1. the gas-phase dissociative electron attachment e⁻ + Rh(CO)2(NO) → Rh(CO)2 + NO⁻: B2GP-PLYP-D3(BJ)//ωB97X-D3(BJ) (remark: not checked against measurements) thermochemical threshold energy at 0 K 2.14 eV
2. gas-phase dissociative electron attachment e⁻ + ZnEt(CF3) → ZnEt⁻ + CF3: r2SCAN-D4//ωB97X-D3(BJ) (remark: not checked against measurements) thermochemical threshold energy at 0 K 2.24 eV
3. the gas-phase dissociative ionization e⁻ + MoHCl2 → MoCl2⁺ + H + 2 e⁻: B2GP-PLYP-D3(BJ)//ωB97X-D3(BJ) (remark: not checked against measurements) thermochemical threshold energy at 0 K 10.97 eV
4. gas-phase dissociative ionization e⁻ + BCl2(NMe3) → BCl(NMe3) + Cl⁺ + 2 e⁻: ωB97M-V//ωB97X-D3(BJ) (remark: not checked against measurements) thermochemical threshold energy at 0 K 17.29 eV